Simulation summary

DFT-r2SCAN run on PuRuB2 (Pnma), (100) surface, ending in Ru over 2 B finished: average surface stress (fxx + fyy)/2 (positive in tension) = 1.2 N/m
DFT-r2SCAN run on (10-11) rhombohedral GdAl3 surface (R-3m, No. 166), terminated by a half-occupied layer of GdAl over Gd finished: average surface stress (fxx + fyy)/2 (positive in tension) = 1.4 N/m
DFT-r2SCAN run on (100) tetragonal Pd5HgSe surface (P4/mmm, No. 123), terminated by a half-occupied layer of Pd2Hg over Pd3Se finished: average surface stress (fxx + fyy)/2 (positive in tension) = 1.1 N/m
DFT-r2SCAN run on (0001) rhombohedral Sc8C3N surface (R-3m, No. 166), terminated by 4 Sc over C3N finished: average surface stress (fxx + fyy)/2 (positive in tension) = -0.1 N/m
DFT-r2SCAN run on (010) orthorhombic La2NiIrZn4 surface (Amm2, No. 38), terminated by La2NiIrZn4 over La2NiIrZn4 finished: average surface stress (fxx + fyy)/2 (positive in tension) = 1.2 N/m
DFT-r2SCAN run on (101) tetragonal Sr2CaBN3 surface (P4/mmm, No. 123), terminated by a half-occupied layer of Ca over Sr finished: average surface stress (fxx + fyy)/2 (positive in tension) = -0.8 N/m
r2SCAN+rVV10 run on In2SiS3 (P-1), (010) surface, ending in In over InS2 finished: average surface stress (fxx + fyy)/2 (positive in tension) = -0.1 N/m
DFT-r2SCAN run on Zr8C2N3 (C2/m), (310) surface, ending in Zr over half a plane of Zr and N finished: average surface stress (fxx + fyy)/2 (positive in tension) = 1.0 N/m
DFT-r2SCAN run on (001) orthorhombic YNiGa2 surface (Cmcm, No. 63), terminated by Ga over YNi finished: average surface stress (fxx + fyy)/2 (positive in tension) = 1.4 N/m
DFT-r2SCAN run on (001) orthorhombic Y6PdZn5 surface (Immm, No. 71), terminated by Y2Zn2 over Y2PdZn finished: average surface stress (fxx + fyy)/2 (positive in tension) = 1.2 N/m
DFT-r2SCAN run on (10-10) trigonal BaSrPd2P2 surface (P-3m1, No. 164), terminated by a half-occupied layer of BaSr over PdP finished: average surface stress (fxx + fyy)/2 (positive in tension) = 0.5 N/m
DFT-r2SCAN run on (0001) rhombohedral SrCu4As2 surface (R-3m, No. 166), terminated by Cu over Cu and As finished: average surface stress (fxx + fyy)/2 (positive in tension) = -0.6 N/m
DFT-r2SCAN run on (11-20) rhombohedral Fe3Rh4Zn surface (R-3m, No. 166), terminated by Fe3Rh4Zn over Fe3Rh4Zn finished: average surface stress (fxx + fyy)/2 (positive in tension) = 2.4 N/m
DFT-r2SCAN run on (100) C15 TaCo2 surface, terminated by a half-occupied layer of Ta over 2 Co finished: average surface stress (fxx + fyy)/2 (positive in tension) = 2.4 N/m
DFT-r2SCAN run on (100) tetragonal NbPd3Zn2 surface (P4/mmm, No. 123), terminated by a half-occupied layer of Pd over NbZn2 finished: average surface stress (fxx + fyy)/2 (positive in tension) = 2.2 N/m
DFT-r2SCAN run on (111) orthorhombic MoO3 surface (Cmcm, No. 63), terminated by a half-occupied layer of O over O and O finished: average surface stress (fxx + fyy)/2 (positive in tension) = -0.4 N/m
DFT-r2SCAN run on (110) L10 TiGa surface (P4/mmm, No. 123), terminated by TiGa over TiGa finished: average surface stress (fxx + fyy)/2 (positive in tension) = 3.4 N/m
DFT-r2SCAN run on (101) tetragonal Cu2BeGeSe4 surface (I-42m, No. 121), terminated by a half-occupied layer of Be over Se finished: average surface stress (fxx + fyy)/2 (positive in tension) = -0.6 N/m
DFT-r2SCAN run on GeV4S8 (I-4m2), (001) surface, ending in 4 S over 2 V finished: average surface stress (fxx + fyy)/2 (positive in tension) = 0.7 N/m
DFT-r2SCAN run on (110) A15 V3Au surface, terminated by a half-occupied layer of Au over V finished: average surface stress (fxx + fyy)/2 (positive in tension) = 1.7 N/m
r2SCAN+rVV10 run on (100) orthorhombic Sb2Se3 surface, terminated by Se over Sb finished: average surface stress (fxx + fyy)/2 (positive in tension) = 0.2 N/m
r2SCAN+rVV10 run on (10-1) monoclinic SnSbBS4 surface (P21, No. 4), terminated by Sn over S finished: average surface stress (fxx + fyy)/2 (positive in tension) = -0.1 N/m
DFT-r2SCAN run on Sr9In3O2 (P-3m1), (10-10) surface, ending in half a plane of Sr over Sr finished: average surface stress (fxx + fyy)/2 (positive in tension) = 0.6 N/m
DFT-r2SCAN run on (110) cubic Au2ZrAl surface (Fm-3m, No. 225), terminated by Au2ZrAl over Au2ZrAl finished: average surface stress (fxx + fyy)/2 (positive in tension) = 3.7 N/m